First-principles data

r²SCAN on HSE06 geometries gives Nb on Hf's site next to interstitial H in monoclinic HfO2 (P21/c) (charge +1, spin 1/2, about C1 symmetry) a spin population summed over all H atoms of 0.02 electrons, a spin population summed over all Hf atoms of 0.04 electrons, a spin population summed over all Nb atoms of 0.74 electrons and a spin population summed over all O atoms of 0.20 electrons.

optB88-vdW on rev-vdW-DF2 geometries predicts that an ordered monolayer of the phosphonic acid C11H23O3P (R-PO(OH)2 → RPO3H* + ½ H2, R = undec-10-enyl) on (111) face of bare nickel (remark: not checked against measurements; a small difference, which magnifies errors) has an incremental reaction energy per added molecule (3.21 → 3.85 nm⁻², negative if exothermic) of -2.5 eV and an incremental reaction energy per added molecule (3.85 → 4.81 nm⁻², negative if exothermic) of -3.1 eV.

r²SCAN+rVV10 predicts that SiH₃(NiPr₂) on the hydroxylated (111) surface of cubic bixbyite In₂O₃, 3.4 bridging OH nm⁻² (molecularly adsorbed at 0.56 per nm²) (remark: at best metastable, as a reacted form is lower in r2SCAN+rVV10; a bond of the surface opens) has a shortest H(adsorbate)-In(surface) bond length of 1.97 Å, a shortest Si(adsorbate)-O(surface) bond length of 1.77 Å, a maximum change in Si–H bond length upon adsorption of 0.093 Å, a maximum change in Si–N bond length upon adsorption of 0.021 Å and a maximum change in C–N bond length upon adsorption of 0.013 Å.

r²SCAN ΔSCF predicts that a metal with a share of the trapped electrons at interstitial H (charge -1; with two electrons trapped on metals) in amorphous form of Ga₂O₃ (remark: not checked against measurements; a learned potential made the glass; some sites may ionize in a larger cell; most sites include a lasting rearrangement of the glass) has a site-to-site variation (1σ) in the Ga 2p core-level shift across the 60 sites where the atom in question is Ga of 0.33 eV.

optB88-vdW//rev-vdW-DF2 gives the reaction CH3CH(CH3)OH* → CH3C(CH3)OH* + H* on Ir(111) precovered with 1.9 (Cp) per nm² (1.61 nm² cell) (remark: the same calculation in rev-vdW-DF2 missed its lab check on clean surfaces' barriers; the layer has a lower arrangement that the search missed) an ETS − EIS, with the adsorbed reactant as initial state of 0.86 eV.

r²SCAN+rVV10//rev-vdW-DF2 predicts that SiH3SiHSiH3 adsorbed on Si-terminated NbSi2(10-12) precovered with 6.5 Br per nm² (1.53 nm² cell) (remark: the same calculation in rev-vdW-DF2 missed its lab check on clean surfaces; the surface itself rearranges; the layer rearranges into a higher form than its reference, and a lower one may exist; an adsorbed state may be short-lived) has a formation energy (reference species: SiH₄(g), H₂(g)) of 0.13 eV and a weakening of adsorption relative to the clean surface (positive if weaker) of 1.84 eV.

r2SCAN predicts that an O atom (bonded to 2 In and 2 Zn; 3.81 Å from the defect) at an O vacancy (charge +2; the missing O was bonded to 2 In and 2 Zn; nearest metals Zn at 1.8 Å, Zn at 2.0 Å, In at 2.4 Å, In at 2.4 Å and Ga at 3.1 Å) in a-InGaZnO (In:Ga:Zn = 5:1:3) (remark: such values missed their lab check; a learned potential made the glass; includes a lasting rearrangement of the glass; the sign means little, as η is near 1) has a ¹⁷O quadrupolar coupling constant C_Q of 2.29 MHz and an EFG asymmetry parameter η of 0.95.

r2SCAN gives InAlP2 (P-4m2) with Cd on 6.25% of the Al sites (6.8×10²⁰ cm⁻³) (ordered alloy, periodic array of neutral dopants, at the undoped r2SCAN lattice, no spin-orbit coupling) (remark: the same calculation in HSE06 missed its lab check) a theoretical bandgap shift of the undoped host with the same number of holes and a uniform compensating background of 0.028 eV, a hole optical effective mass (undoped host, same hole concentration, jellium background) of 0.666 m_e and an unscreened plasma frequency ħω_p (undoped host, same hole density, compensating jellium) of 1.19 eV.

r²SCAN-D4/SMD//B3LYP-D4 predicts that the aqueous cleavage of the Si-N bond of SiF3-NHSiH3 (a cluster model of silicon nitride) by F⁻ (6 further explicit waters, etchant at 1 mol/L, associative path) (remark: this method missed its lab check; another path, with a much lower barrier, may be taken instead; ωB97M-V's Si-N barriers are far below those from measured etch rates) has a ΔG‡(25 °C, largest rise from reactants or any earlier minimum) of 28.0 kJ/mol and a log10 of the reaction rate per bond in 1/s from the Eyring equation at 25 °C with 1 M etchant of 7.9.

rev-vdW-DF2 gives SiFN(CH₃)₂* → N(CH₃)₂* + SiF* on Co/Si-terminated CoSi₂(110) (remark: this method missed its lab check; the surface itself rearranges) an ETS − EIS, with the adsorbed reactant as initial state of 0.49 eV.

LC-ωPBE-D3(BJ)/SMD//B3LYP-D4 gives the conversion of Ga(OH)₂(NHGaF₂(H₂O))(H₂O) into Ga(OH)₂(NH₂)(H₂O) and GaF₂(OH)(H₂O) by reaction with H₂O in water (1 molar in pure water, molecules treated as undissociated, explicit solvent omitted) (remark: checked against only a few measurements) a ΔG of reaction (25 °C) of 0.4 kJ/mol.

DD-RSH-CAM gives Y on Si's site in α-Si3N4 (P31c) (on the 6c site with 4 N neighbours at a mean 1.74 Å) (remark: the carriers may be the host's own; a charge may not be stable; this method missed its lab check) a lower end of the stable charge-state range of -5 e.

LAK on r²SCAN geometries predicts that an In atom (bonded to 6 O; 3.43 Å from the defect) at interstitial H (charge +1; as a hydroxyl; nearest metals In at 2.6 Å, Zn at 2.6 Å, In at 2.6 Å, In at 2.7 Å and In at 3.2 Å) in In-Zn-O in the amorphous phase (In:Zn at. ratio 1:1) (remark: such values missed their lab check, which had only other elements; a learned potential made the glass) has a ¹¹⁵In nuclear quadrupole coupling constant (C_Q) of 137 MHz.

DD-PBE0 + transition-state theory with r²SCAN prefactors gives an O vacancy holding one H in amorphous In-Ga-Mg oxide (In:Ga:Mg = 1:1:1) (mean over sites) (remark: a learned potential made the glass; not checked against measurements) a base-10 logarithm of the transition-state-theory rate (per second) of the lowest-barrier H hop between metal neighbors, q = +1, 100 °C of -9.8, a base-10 logarithm of the transition-state-theory rate (per second) of the lowest-barrier H hop between metal neighbors, q = +1, 250 °C of -3.1 and a base-10 logarithm of the transition-state-theory rate (per second) of the lowest-barrier H hop between metal neighbors, q = +1, 400 °C of 0.6.

rev-vdW-DF2 on r²SCAN+rVV10 geometries predicts that one Ne atom in amorphous Y₂Si₂O₇ network (at one cell's bottleneck, in a ring of 2 Y, 3 Si and 5 O atoms, centred 1.22 Å from the nearest atom of the undisturbed glass, closest contact Ne to O 2.34 Å) (remark: not checked against measurements; a learned potential made the glass; bonds of the glass change) has a gas permeation barrier, taken as the maximum insertion energy along the easiest path through the glass with respect to the free gas of 2.20 eV and a migration energy Em (deepest site to the peak of the lowest-barrier path across the glass) of 2.01 eV.

LAK on r²SCAN geometries predicts that a Zn atom (bonded to 3 O and 1 H; to 4 O without the defect; 1.95 Å from the defect) at an O vacancy holding two H (charge 0; as two H on metals; the missing O was bonded to 2 In, 1 Ga and 1 Zn; nearest metals In at 2.0 Å, Ga at 2.3 Å, Zn at 2.6 Å, In at 2.6 Å and Zn at 3.5 Å) in amorphous InGaZnO₄ with a low mass density of 4.75 g cm⁻³ (remark: such values missed their lab check; a learned potential made the glass; includes a lasting rearrangement of the glass) has a ⁶⁷Zn quadrupole coupling constant (C_Q) of 34.4 MHz.

r²SCAN+rVV10 predicts that the band of the antisymmetric Si-C stretch of CH3 bonded to Si (mixed with the motion of the slab's own bonds; rock of CH3 bonded to Si; 2 modes per cell) at the reacting site before the step O-SiMe3* + MoO2Cl2 → O-MoO2Cl* + SiMe3Cl (earlier: SiMe3(NMe2) binds at O-H and loses NMe2 as HNMe2) on (101) surface of α-cristobalite SiO₂ with 4.9 Q³ silanols/nm² (simulation cell of 1.6 nm²) (remark: such values missed their lab check in r2SCAN+rVV10; less sure, as it couples to atoms that were held) has a mean harmonic wavenumber weighted by IR intensity of 690 cm^-1 and a harmonic wavenumber after deuteration (H → D) of 589 cm^-1.

r²SCAN on HSE06 geometries gives hafnium incorporated on the lanthanum sublattice neighboring a hydrogen interstitial defect in A-La₂O₃ (charge -1, spin 1/2, about Cs symmetry, nucleus: La with 7 O at 2.33 to 2.76 Å, 4.07 Å from the atom with the most spin, mean of 2 alike) (remark: hardly checked against measurements for such a metal; a lower, rearranged state exists; the cell is far too small for this state; the orbital term is left out, and may be large; the isotropic part lacks core polarization) an isotropic part of the ¹³⁹La hyperfine tensor of 11.4 MHz and an anisotropic HF constant b of ¹³⁹La (defined by A∥ = a + 2b) of 0.28 MHz.

rev-vdW-DF2 predicts that a single Ta adatom on monolayer WSe₂ (remark: the same calculation in r2SCAN+rVV10 missed its lab check on metal adatoms; a closer site of lower spin may have been missed; the adatom is metastable, as it's lower once it enters or rearranges the surface) has an Ead, free-atom reference (negative for exothermic adsorption) of -1.834 eV.

PBEsol on HSE06 geometries gives fluorine incorporated on the oxygen sublattice neighboring nitrogen incorporated on the oxygen sublattice in hafnon (HfO₄Si) (charge +1, spin 1/2, about Cs symmetry, nucleus: F with 1 Si at 1.66 Å and 2 Hf at 2.31 to 2.61 Å, part of the defect, 2.58 Å from the atom with the most spin) a ∫(ρ↑ − ρ↓) dV over the atom's Voronoi cell of -0.001 electrons.

r²SCAN+rVV10 predicts that the etch step CH3Cl(g) → CH3 (on 1 Ti) + Cl (on 1 Ti) (CH3Cl breaking its C-Cl bond) on bare TiN(100) (1.16 nm² cell) (remark: its electronic state is in doubt) has a zero-point energy correction to the activation barrier, relative to the adsorbed state of -0.10 eV, a ZPE(TS) − ZPE(separated reactants) of -0.07 eV, a zero-point vibrational energy correction to the adsorption energy before reaction of 0.03 eV and a zero-point contribution to the reaction energy, referenced to the separated reactants and taken to the product of -0.07 eV.

ωB97X-D3(BJ) predicts that the gas-phase proton-transfer reaction WOF₄ + HBr → WOBrF₃ + HF has a singlet TS entropy relative to isolated reactants (T = 298 K, p = 1 bar) of -143.9 J/(mol K) and a zero-point vibrational energy contribution to the enthalpy of activation from separated reactants along the singlet path of 2.0 kJ/mol.

r²SCAN on PBEsol geometries predicts that Al₃V with an amorphous structure (quenched melt, initial moments set parallel) (remark: this functional tends to overestimate metals' moments; a learned potential made the glass) has a density of states at the Fermi level of 0.47 states/(eV atom) and an energy relative to the I4/mmm crystal of 0.273 eV/atom.

r2SCAN predicts that an O atom (bonded to 1 In and 3 Zn; 3.69 Å from the defect) at an O vacancy (charge +2; the missing O was bonded to 2 In and 1 Ga; nearest metals Ga at 1.8 Å, In at 2.4 Å, In at 2.6 Å, Zn at 3.2 Å and In at 3.5 Å) in a-InGaZnO (In:Ga:Zn = 5:1:6) (remark: not checked against measurements; a learned potential made the glass; without the cell's charged background, about 0.2 eV higher per unit of positive charge; with the core hole its sign may differ) has an O 1s binding energy shift without final-state effects, relative to the O average in the defect-free film of 0.27 eV and an O 1s binding energy shift in the initial-state approximation, relative to the same atom without the defect of -0.02 eV.